| Compound | Method | Remark | Adsorption energy at the step's foot, from the free atom (negative if bound) [eV] |
|---|---|---|---|
| single adatom of Hf at a step of type A (square microfacet) on Au(111) | PBEsol | the same calculation in r2SCAN+rVV10 missed its lab check on metal adatoms; the adatom is metastable, as it's lower once it enters or rearranges the surface | -6.930 |
| single Al adatom at an Mg-substituted A-type step of Al(111), with every second edge atom replaced by Mg | r2SCAN+rVV10 | this method missed its lab check on metal adatoms; the adatom is metastable, as it's lower once it enters or rearranges the surface; the added element's arrangement is assumed | -3.549 |
| single Sb adatom at a close-packed step on vicinal Ir(100) | RPBE | not checked against measurements | -4.812 |